Compound  Theory  Remark  Highest occupied level relative to the bulk valence band maximum [eV]  Energy of the lowest empty state relative to the bulk conduction-band edge [eV]
Σ9 (771)/(-5-57)[1-10] asymmetric tilt grain boundary in diamond-cubic Si  DFT-PBEsol  from thin grains and few k-points, so it can be tenths of an eV off; the two grains' band edges are offset, which narrows the gap; a lower structure may exist; may depend on the cell's size  -0.08  0.05